Task: estimate the DFT (r2SCAN) result for ruthenium at the iron position (site 1 of 3) in Fe5Ga3 (Cmmm, no. 65) (10% Ru).
Answer: density of states within about 0.4 eV of the Fermi level 0.529 states/eV per atom, spin polarisation near the Fermi level -33.86 %, net spin moment of the cell 23.84 μB and largest spin moment on one atom 2.783 μB

Q: What does AM05 give for TiAl (010) (Pmma, no. 51) (9.7 Å film)?
A: The work function is 3.60 eV.

Task: estimate the hybrid DFT (HSE06) result for a sheet of InNbO3 (R-3) (1 layer).
Answer: computed smallest direct gap 3.375 eV

Q: What does HSE03 give for silicon at the indium position in Y6In2O (Fm-3m, no. 225) (1 in 8)?
A: The density of states within about 0.4 eV of the Fermi level is 0.827 states/eV per atom.

Q: What does DD-RSH-CAM give for Cu substituting for Ga in alpha-Ga2O3 (R-3c) (1 in 16) (remark: doubtful)?
A: The computed widest gap near the Fermi level is 5.230 eV.
Experimentally, undoped Ga2O3 (α, corundum, R-3c) has a band gap of 5.1 eV.

Task: estimate the HSE12s result for RhPdNiAl (110) (F-43m, no. 216) (4.2 Å film).
Answer: magnetic moment 0.46 μB/atom

Task: estimate the DFT (PBEsol) result for cerium at the lanthanum position in MgLaYAl (F-43m, no. 216) (1 in 8).
Answer: lattice constant a 7.448 Å, mean distance from the doped site to its 8 nearest neighbours 3.195 Å and change in volume per atom -0.687 %

Task: estimate the hybrid DFT (HSE06) result for the (001) surface of Cs4RuO4 (I4/m) (8.8 Å film) (remark: not the ground state).
Answer: surface energy 0.18 J/m2

Q: What does PET-MAD-S 1.6 (machine-learned potential) give for a neutral In-on-Mg antisite (site 4 of 4) in Sr2Mg5In3 (P-4m2) (30-atom cell, from the pure elements)?
A: The formation energy is -0.84 eV.

Q: What does DFT (LDA) give for LiCl (110) (F-43m, no. 216) (3.8 Å film)?
A: The ionization potential is 7.89 eV.

Q: What does SG4 give for the (101) surface of Hf5Fe4Cu (P4/mmm) (9.1 Å film) (remark: doubtful: it includes the strain energy of another functional's geometry)?
A: The surface energy is 2.86 J/m2.

Q: What does hybrid DFT (HSE06) give for a film, in (110) orientation, of WNi2 (about 11 Å thick ({111} on the underlying cubic axes))?
A: The work function is 5.11 eV.

Task: estimate the r2SCAN+SOC result for BaSrPt2Al3 (Cm, no. 8).
Answer: formation energy -0.84 eV/atom

Q: What does DFT (PBEsol) give for gallium at the tin position (site 1 of 2) in Sn6AsTe3S2 (C2/m, no. 12) (1 in 18)?
A: The lattice constant a is 7.312 Å, the lattice constant b is 12.70 Å, the lattice constant c is 7.300 Å, the mean distance from the doped site to its 6 nearest neighbours is 2.917 Å and the change in volume per atom is -1.171 %.

Task: estimate the DFT (LDA) result for PuIn (110) (P4/mmm, no. 123) (8.8 Å film).
Answer: density of states within about 0.2 eV of the Fermi level 3.391 states/eV per atom, spin polarisation near the Fermi level 76.24 % and largest spin moment on one atom 5.052 μB

Q: What does HSE12 give for MnPd2O6 (P-31m, no. 162)?
A: The magnetic moment is 0.33 μB/atom.

Q: What does r2SCAN+SOC give for HfTaSe (P4/nmm)?
A: The density of states within about 0.4 eV of the Fermi level is 0.559 states/eV per atom.

Task: estimate the SevenNet-0 (machine-learned potential) result for Co5NiIn2 (I4/mmm, no. 139).
Answer: bulk modulus 142 GPa

Q: What does PET-OMat-S (machine-learned potential) give for CoPdPt7 (Fmm2)?
A: The bulk modulus is 218 GPa.

Task: estimate the r2SCAN+rVV10 result for neutral molybdenum on the tantalum site (site 1 of 2) in ZrTa2MoS8 (Pmm2, no. 25) (24-atom cell) (remark: doubtful: the cells may be in different spin or electronic states, so their differences needn't come from the stated change).
Answer: density of states within about 0.4 eV of the Fermi level 0.289 states/eV per atom

Q: What does DFT (r2SCAN) give for CaMgAgGaSe4 (I-4, no. 82)?
A: The transverse speed of sound in a polycrystal is 1.589 km/s and the elastic Debye temperature is 177.0 K.

Task: estimate the HSE06+D3(BJ) result for As substituting for S (site 1 of 7) in Ta2Sn2S7Se (P3m1) (1 in 28).
Answer: density of states within about 0.4 eV of the Fermi level 0.257 states/eV per atom

Q: What does DFT (PBEsol) give for Pb4O7Br (C2/m, no. 12) (far pair)?
A: The computed gap between filled and empty levels is 0.069 eV.

Q: What does DFT (r2SCAN) give for a neutral Te interstitial in ZrPtSe2Te2 (P-3m1) (24-atom cell)?
A: The density of states within about 0.4 eV of the Fermi level is 0.360 states/eV per atom.